First-principles data

crystal & space group & theory & volume [Å³ per atom] \\
\hline
Cs$_{4}$EuBeTe$_{4}$ & I222, no. 23 & DFT-PBE & 47 \\